Simulation summary

PET-OMat-S+D3(BJ) (machine-learned potential) gives Rb<sub>2</sub>Al<sub>2</sub>AsP (P2/c) (2 + 2 superlattice) a G<sub>H</sub> of 20.27 GPa, a Young's modulus E in the Hill approximation of 50.04 GPa, a VRH Poisson's ratio of 0.234, a polycrystalline longitudinal sound velocity of 4.080 km s⁻¹, a transverse wave speed c<sub>T</sub> in a polycrystalline solid of 2.403 km s⁻¹ and a Θ<sub>D</sub> (elastic) of 267.3 K.
PET-OMat-S (machine-learned potential) predicts that MnCoFe<sub>6</sub>Pd<sub>2</sub>Ni<sub>2</sub> (Pm) (1 + 1 superlattice) has a G<sub>H</sub> of 70.65 GPa, a Young's modulus E in the Hill approximation of 179.3 GPa, a VRH Poisson's ratio of 0.269, a polycrystalline longitudinal sound velocity of 5.016 km s⁻¹, a transverse wave speed c<sub>T</sub> in a polycrystalline solid of 2.819 km s⁻¹ and a Θ<sub>D</sub> (elastic) of 406.5 K.
GGA-PBEsol gives Fr2ZnCdAs2 (P-6m2) (2 + 2 superlattice) a G<sub>H</sub> of 16.53 GPa, a Young's modulus E in the Hill approximation of 41.83 GPa, a C11 of 70.18 GPa, a C12 of 31.45 GPa, a C13 of 8.86 GPa and a C33 of 43.78 GPa.
PET-MAD-S 1.6 (machine-learned potential) gives TaTiW2 (P4/mmm) (1 + 1 superlattice) a G<sub>H</sub> of 48.11 GPa, a Young's modulus E in the Hill approximation of 133.6 GPa, a VRH Poisson's ratio of 0.388, a polycrystalline longitudinal sound velocity of 4.188 km s⁻¹, a transverse wave speed c<sub>T</sub> in a polycrystalline solid of 1.790 km s⁻¹ and a Θ<sub>D</sub> (elastic) of 236.6 K.
EAM (force field) gives ZrTiAl<sub>6</sub> (I4mm) (1 + 1 superlattice) a G<sub>H</sub> of 13.22 GPa, a Young's modulus E in the Hill approximation of 37.31 GPa, a highest Gamma-point phonon wavenumber of the calculated cell of 278.1 1/cm, a VRH Poisson's ratio of 0.411, a polycrystalline longitudinal sound velocity of 4.960 km s⁻¹ and a transverse wave speed c<sub>T</sub> in a polycrystalline solid of 1.928 km s⁻¹.
PET-OMat-S (machine-learned potential) predicts that Mn3Fe3Co2 (P21/m) (2 + 2 superlattice) has a G<sub>H</sub> of 132.2 GPa, a Young's modulus E in the Hill approximation of 314.5 GPa, a VRH Poisson's ratio of 0.190, a polycrystalline longitudinal sound velocity of 6.179 km s⁻¹, a transverse wave speed c<sub>T</sub> in a polycrystalline solid of 3.823 km s⁻¹ and a Θ<sub>D</sub> (elastic) of 576.2 K.
PET-OMat-S (machine-learned potential) gives Mg<sub>2</sub>CrMoN<sub>4</sub> (P-3m1) (2 + 2 superlattice) a G<sub>H</sub> of 177.7 GPa, a Young's modulus E in the Hill approximation of 424.4 GPa, a VRH Poisson's ratio of 0.194, a polycrystalline longitudinal sound velocity of 9.101 km s⁻¹, a transverse wave speed c<sub>T</sub> in a polycrystalline solid of 5.606 km s⁻¹ and a Θ<sub>D</sub> (elastic) of 876.5 K.
MACE-MPA-0 (machine-learned potential) predicts that HfTiW4N2 (P4mm) (1 + 1 superlattice) has a G<sub>H</sub> of 117.9 GPa, a Young's modulus E in the Hill approximation of 311.1 GPa, a highest Gamma-point phonon wavenumber of the calculated cell of 595.7 1/cm, a VRH Poisson's ratio of 0.319, a polycrystalline longitudinal sound velocity of 5.402 km s⁻¹ and a transverse wave speed c<sub>T</sub> in a polycrystalline solid of 2.783 km s⁻¹.
MACE-MPA-0 (machine-learned potential) predicts that CrCoGa (I4mm) has a G<sub>H</sub> of 62.23 GPa, a Young's modulus E in the Hill approximation of 160.4 GPa, a C11 of 244.2 GPa, a C12 of 30.55 GPa, a C13 of 99.61 GPa and a C33 of 189.6 GPa.
MACE-MPA-0 (machine-learned potential) gives CrRu3Zn2 (P4/mmm) a G<sub>H</sub> of 82.93 GPa, a Young's modulus E in the Hill approximation of 217.3 GPa, a C11 of 270.6 GPa, a C12 of 169.1 GPa, a C13 of 157.6 GPa and a C33 of 222.9 GPa.
PET-OMat-S (machine-learned potential) gives Mg<sub>4</sub>RhAu<sub>2</sub>Ag (R-3m) a G<sub>H</sub> of 28.48 GPa, a Young's modulus E in the Hill approximation of 76.73 GPa, a C11 of 142.8 GPa, a C12 of 63.30 GPa, a C13 of 48.12 GPa and a C33 of 148.2 GPa.
PET-OMat-S (machine-learned potential) predicts that HfNbMn<sub>2</sub> (P4/mmm) has a G<sub>H</sub> of 65.97 GPa, a Young's modulus E in the Hill approximation of 175.3 GPa, a C11 of 318.3 GPa, a C12 of 96.81 GPa, a C13 of 96.92 GPa and a C33 of 315.1 GPa.
GGA-PBEsol gives wurtzite aluminum nitride a G<sub>H</sub> of 119.8 GPa, a Young's modulus E in the Hill approximation of 300.1 GPa, a C11 of 381.4 GPa, a C12 of 137.7 GPa, a C13 of 107.4 GPa and a C33 of 355.6 GPa. When AlN (P63mc) is measured, the shear modulus is 130 GPa, the Young's modulus is 310 GPa (ceramic, 99.8% pure), the C11 is 390 GPa (hexagonal, single crystal, extracted by fitting measured SAW data, surface acoustic wave velocities), the C12 is 149 GPa, the C13 is 98.9 GPa (single crystal, ultrasonic pulse-echo) and the C33 is 390 GPa.
PET-OMat-S (machine-learned potential) gives HfTiCr<sub>4</sub> (Pmma) (2 + 2 superlattice) a G<sub>H</sub> of 59.78 GPa, a Young's modulus E in the Hill approximation of 162.7 GPa, a VRH Poisson's ratio of 0.361, a polycrystalline longitudinal sound velocity of 5.678 km s⁻¹, a transverse wave speed c<sub>T</sub> in a polycrystalline solid of 2.651 km s⁻¹ and a Θ<sub>D</sub> (elastic) of 367.6 K.
PET-MAD-S 1.6 (machine-learned potential) predicts that hcp silver (P6<sub>3</sub>/mmc) has a G<sub>H</sub> of 30.70 GPa, a Young's modulus E in the Hill approximation of 81.90 GPa, a C11 of 131.8 GPa, a C12 of 67.29 GPa, a C13 of 51.50 GPa and a C33 of 135.0 GPa. In the lab, Ag (Fm-3m) shows a shear modulus of 28.6 GPa and a Young's modulus of 82.7 GPa (isotropic).
PET-MAD-S 1.6 (machine-learned potential) gives Zr2CuP2 (P63/mmc) a G<sub>H</sub> of 71.28 GPa, a Young's modulus E in the Hill approximation of 183.0 GPa, a C11 of 248.7 GPa, a C12 of 120.7 GPa, a C13 of 95.26 GPa and a C33 of 177.9 GPa.
PET-MAD-S 1.6 (machine-learned potential) predicts that NbRu<sub>2</sub>Zn (P4/mmm) has a G<sub>H</sub> of 94.25 GPa, a Young's modulus E in the Hill approximation of 244.9 GPa, a C11 of 353.3 GPa, a C12 of 164.8 GPa, a C13 of 115.0 GPa and a C33 of 341.2 GPa.
MACE-MPA-0 (machine-learned potential) predicts that NiAl2 (Fm-3m) has a G<sub>H</sub> of 51.58 GPa, a Young's modulus E in the Hill approximation of 133.5 GPa, a C11 of 171.6 GPa, a C12 of 76.05 GPa, a C44 of 54.30 GPa and a VRH Poisson's ratio of 0.294.
MACE-MPA-0 (machine-learned potential) predicts that SrCaGe<sub>2</sub>N<sub>2</sub> (P4mm) (1 + 1 superlattice) has a G<sub>H</sub> of 32.41 GPa, a Young's modulus E in the Hill approximation of 83.26 GPa, a highest Gamma-point phonon wavenumber of the calculated cell of 723.5 1/cm, a VRH Poisson's ratio of 0.284, a polycrystalline longitudinal sound velocity of 4.766 km s⁻¹ and a transverse wave speed c<sub>T</sub> in a polycrystalline solid of 2.616 km s⁻¹.
EAM (force field) gives Ta<sub>2</sub>WFe (P4/mmm) a G<sub>H</sub> of 76.48 GPa, a Young's modulus E in the Hill approximation of 201.6 GPa, a C11 of 246.8 GPa, a C12 of 153.8 GPa, a C13 of 146.7 GPa and a C33 of 270.4 GPa.
SevenNet-l3i5 (machine-learned potential) predicts that Ba<sub>3</sub>GeO (Pm-3m) has a G<sub>H</sub> of 15.70 GPa, a Young's modulus E in the Hill approximation of 41.38 GPa, a C11 of 60.34 GPa, a C12 of 26.61 GPa, a C44 of 14.97 GPa and a highest Gamma-point phonon wavenumber of the calculated cell of 165.7 1/cm.
MACE-MPA-0 (machine-learned potential) gives Ta<sub>2</sub>Zn<sub>3</sub>Pt<sub>3</sub> (Pmc2<sub>1</sub>) (2 + 2 superlattice) a G<sub>H</sub> of 30.78 GPa, a Young's modulus E in the Hill approximation of 86.03 GPa, a VRH Poisson's ratio of 0.397, a polycrystalline longitudinal sound velocity of 3.469 km s⁻¹, a transverse wave speed c<sub>T</sub> in a polycrystalline solid of 1.431 km s⁻¹ and a Θ<sub>D</sub> (elastic) of 192.2 K.
SevenNet-0 (machine-learned potential) predicts that CaFe<sub>2</sub>Ni<sub>3</sub> (P6/mmm) has a G<sub>H</sub> of 52.72 GPa, a Young's modulus E in the Hill approximation of 138.8 GPa, a C11 of 183.5 GPa, a C12 of 81.67 GPa, a C13 of 95.77 GPa and a C33 of 235.8 GPa.
MACE-MPA-0 (machine-learned potential) predicts that MoCoNi<sub>3</sub> (Cm) has a G<sub>H</sub> of 100.8 GPa, a Young's modulus E in the Hill approximation of 263.5 GPa, a highest Gamma-point phonon wavenumber of the calculated cell of 227.4 1/cm, a VRH Poisson's ratio of 0.308, a polycrystalline longitudinal sound velocity of 6.207 km s⁻¹ and a transverse wave speed c<sub>T</sub> in a polycrystalline solid of 3.272 km s⁻¹.
MACE-MPA-0 (machine-learned potential) predicts that Mn<sub>3</sub>Co (P-6m2) has a G<sub>H</sub> of 86.41 GPa, a Young's modulus E in the Hill approximation of 227.3 GPa, a C11 of 327.4 GPa, a C12 of 164.3 GPa, a C13 of 106.6 GPa and a C33 of 437.3 GPa.
MACE-MPA-0 (machine-learned potential) predicts that SrPd<sub>2</sub>Al (Pmmn) has a G<sub>H</sub> of 21.91 GPa, a Young's modulus E in the Hill approximation of 56.97 GPa, a VRH Poisson's ratio of 0.300, a polycrystalline longitudinal sound velocity of 3.584 km s⁻¹, a transverse wave speed c<sub>T</sub> in a polycrystalline solid of 1.916 km s⁻¹ and a Θ<sub>D</sub> (elastic) of 224.8 K.
MACE-MPA-0 (machine-learned potential) gives CuPtAl<sub>3</sub> (P2/c) (2 + 2 superlattice) a G<sub>H</sub> of 63.14 GPa, a Young's modulus E in the Hill approximation of 163.3 GPa, a VRH Poisson's ratio of 0.293, a polycrystalline longitudinal sound velocity of 5.456 km s⁻¹, a transverse wave speed c<sub>T</sub> in a polycrystalline solid of 2.950 km s⁻¹ and a Θ<sub>D</sub> (elastic) of 392.8 K.
PET-OMat-S (machine-learned potential) gives WMoRuRh (P4/mmm) (2 + 2 superlattice) a G<sub>H</sub> of 126.6 GPa, a Young's modulus E in the Hill approximation of 328.4 GPa, a C11 of 495.9 GPa, a C12 of 99.36 GPa, a C13 of 208.7 GPa and a C33 of 404.4 GPa.
MACE-MPA-0+D3(BJ) (machine-learned potential) predicts that InGaAs2 (P3m1) (1 + 1 superlattice) has a G<sub>H</sub> of 24.68 GPa, a Young's modulus E in the Hill approximation of 64.87 GPa, a VRH Poisson's ratio of 0.314, a hardness (Vickers, empirical estimate) of 3.727 GPa, a polycrystalline longitudinal sound velocity of 4.124 km s⁻¹ and a transverse wave speed c<sub>T</sub> in a polycrystalline solid of 2.147 km s⁻¹.
EAM (force field) gives TiCuAu (P6/mmm) (1 + 1 superlattice) a G<sub>H</sub> of 23.19 GPa, a Young's modulus E in the Hill approximation of 65.28 GPa, a C11 of 169.3 GPa, a C12 of 106.5 GPa, a C13 of 70.92 GPa and a C33 of 221.1 GPa.
PET-OMAD-S (machine-learned potential) gives Nb<sub>6</sub>TeS (P-3) (3 + 3 superlattice) a G<sub>H</sub> of 74.79 GPa, a Young's modulus E in the Hill approximation of 195.2 GPa, a VRH Poisson's ratio of 0.305, a polycrystalline longitudinal sound velocity of 5.499 km s⁻¹, a transverse wave speed c<sub>T</sub> in a polycrystalline solid of 2.913 km s⁻¹ and a Θ<sub>D</sub> (elastic) of 377.8 K.
MACE-MPA-0 (machine-learned potential) gives La4PTeSe2 (P2/m) a G<sub>H</sub> of 33.58 GPa, a Young's modulus E in the Hill approximation of 85.46 GPa, a VRH Poisson's ratio of 0.273, a polycrystalline longitudinal sound velocity of 4.192 km s⁻¹, a transverse wave speed c<sub>T</sub> in a polycrystalline solid of 2.344 km s⁻¹ and a Θ<sub>D</sub> (elastic) of 251.1 K.